Calculated properties

ordered Sn0.2Si0.8C (R3m) was studied in SCAN, where its CBM effective mass equals 0.30 m_e.

Within r2SCAN meta-GGA, Pb3ZrTi2O9 (Pmm2) (+1% biaxial strain parallel to (001)) (remark: doubtful) is found to have a CBM effective mass of 1.22 m_e.

Sn9Ge3O16 (C222) (on the lattice of Sn9Pb3O16) was studied in DFT (PBEsol), where its CBM effective mass equals 0.33 m_e.

Within PBE+D3, InGa3TeSe3 (P3m1) (+1.2% shear strain between [1-100] and [11-20]) (remark: doubtful: the gap is so narrow that the bands may be inverted) is found to have a CBM effective mass of 0.06 m_e.

Within DFT (PBE), marcasite iron(II) disulfide (+3% biaxial strain parallel to (001)) is found to have a CBM effective mass of 1.50 m_e.

Within DFT (PBEsol), Cd4ZnHgTe6 (Pm) (uniaxial strain ∥ [010]: +0.75%) is found to have a CBM effective mass of 0.04 m_e.

Sr2TiSnO6 (Fm-3m) (+2% biaxial strain in the (001) plane) was studied in DFT (PBEsol), where its CBM effective mass equals 2.38 m_e.

Na3SI (R3) (keeping the Ag3SI lattice) was studied in PBE+D3(BJ), where its CBM effective mass equals 0.26 m_e.

Within DFT (PBEsol), monoclinic potassium hexabromostannate (-1% biaxial strain parallel to (001)) is found to have a CBM effective mass of 0.54 m_e.

Ga6NP5 (C222) was studied in DFT-LDA, where its CBM effective mass equals 0.09 m_e.

Sc2InGaSe6 (R3) was studied in GLLB-SC, where its CBM effective mass equals 0.49 m_e.

orthorhombic calcium titanate (Pnma) (+2% (001) biaxial strain, out-of-plane dimension fixed) was studied in DFT (PBEsol), where its CBM effective mass equals 0.70 m_e.

Within PBE+D3(BJ), In4AlGaSe3S3 (Cm) (-2% biaxial strain parallel to (001)) is found to have a CBM effective mass of 0.26 m_e.

ordered Al0.25In0.75N (Cm) (-0.75% biaxial strain parallel to (010)) was studied in r2SCAN meta-GGA, where its CBM effective mass equals 0.11 m_e.

Within PBE+D3(BJ), AlCl3 (C2/m) (at 1 GPa) is found to have a CBM effective mass of 0.95 m_e.

Al3As2Sb (I-4m2) was studied in PW91, where its CBM effective mass equals 0.11 m_e.